Computed values

SiSn (space group Amm2); PBEsol; lowest optical phonon at the zone centre (negative if imaginary) 21.84 cm⁻¹
AgNbWAl9 (space group Fmm2); PBEsol (remark: without LO-TO splitting); highest zone-center phonon frequency 365 cm-1
Mg₂SiTe₄ (space group I4̄2m); r2SCAN+D4; mean electronic relative permittivity 5.818; long-wavelength refractive index (mean over directions) 2.412
Hf₃MoW₂N₆ (space group R32); PBEsol; formation energy -0.9 eV/atom
NaRuF6 (space group R-3), +0.5% biaxial strain in the (0001) plane; PBEsol (remark: doubtful: it relaxed to a cell whose proportions differ from the given one's by over 8%); volume 17 Å³/atom
ZrNbRe2 (space group P4/mmm), +1.12% shear strain between [100] and [001]; PBEsol (remark: without LO-TO splitting); highest zone-center phonon frequency 282 cm-1
KNa₄I₅ (space group R3̄m); PET-MAD-S 1.6 (machine-learned potential); lowest optical phonon at the zone centre (negative if imaginary) 30.37 cm⁻¹
KNaBaSn (space group F-43m); HSE06 (remark: doubtful: it includes the strain energy of another functional's geometry); formation energy -0.3 eV/atom
PbZn₃TeSSe₂ (space group Cm); PBEsol; volume 25 Å³/atom
Pt₅InSi (space group P4/mmm); AM05; computed band gap 0.0 eV
Ba₂HfTiRh₂As₄ (space group C222), on the lattice of Ba2HfTiRh2P4; LDA; computed band gap 0.0 eV
HfAlC2 (space group P4/mmm); PBEsol; phonon-limited resistivity at 300 K 21 μΩ cm
BaRh₂As (space group R3̄m); HSE06; density of states within about 0.2 eV of the Fermi level 0.281 states/eV per atom; mean Fermi velocity 5.541 10⁵ m/s; shear modulus (Hill average) 24.51 GPa; Young's modulus (Hill average) 66.70 GPa; elastic constant C11 162.1 GPa; elastic constant C12 78.18 GPa
MnPtNi₂ (space group I4̄m2); PBEsol+DMFT; largest lasting moment of a d shell in the paramagnet 3.627 μB; largest instantaneous moment of a d shell 3.780 μB
NaHS (sodium hydrosulfide) (space group P2₁/m); HSE06; mean distance from the Na site to its 10 nearest neighbours 2.914 Å
Mg3HgS4 (space group P-43m); LDA; bulk modulus 63 GPa